Within DFT-HSE06, a two-Si-backed N dangling-bond trap near Si$_{3}$N$_{4}$ on polar-face GaN (3.3 Å from the Ga-face GaN (0001) interface (interface 1) into the amorphous Si$_{3}$N$_{4}$) (remark: one site in one model) is found to have a net spin polarization N↑ − N↓ in charge state +1 of 0.00 μB, a shortest bond distance from the N atom, to a neighboring N, charge state +1 of 1.606 Å and an IAO charge of the N atom, charge state +1 of -0.79 e. Within DFT-HSE06, Sb on In's site beside a vacancy of Se in free-standing monolayer InSe (remark: such sites, shapes and spins missed their lab check) is found to have a total spin magnetisation (q = +2) of 0.0 μB, a d$_{min}$(Sb–Se) in charge state +2 of 2.59 Å, a Bader charge of the Sb atom in charge state +2 of 0.40 e, a total spin magnetisation (q = +1) of 1 μB, a d$_{min}$(Sb–Se) in charge state +1 of 2.60 Å and a Bader charge of the Sb atom in charge state +1 of 0.42 e.